Q: What does r2SCAN+rVV10 give for the reaction SiH2Cl2(g) → SiHCl2* + H* (dissociative adsorption) at the two atoms of one dimer (bare Si and bare Si) on 2×1-reconstructed clean Si(001) surface at −1.5% biaxial in-plane strain (2.29 nm² surface cell) (remark: this method missed its lab check on barriers)?
A: The activation barrier (from the adsorbed state) is 0.23 eV, the transition-state energy (relative to the separated reactants) is -0.23 eV, the reverse barrier is 2.13 eV and the overall barrier (largest rise from any state to a later one) is 0.23 eV.

Task: estimate the r2SCAN+rVV10 result for the etch step (*O)2SiF2 + H2S(g) → (*O)SiF2(SH) + *OH (H2S breaking the Si-O back bond; once the site has reacted with 1 HF) on α-cristobalite SiO2(101) with 4.9 single silanols per nm² (1.63 nm² cell) (remark: this method missed its lab check on barriers; a higher saddle may lie on the way).
Answer: activation barrier (from the adsorbed state) 1.75 eV, transition-state energy (relative to the separated reactants) 1.26 eV and reverse barrier 0.85 eV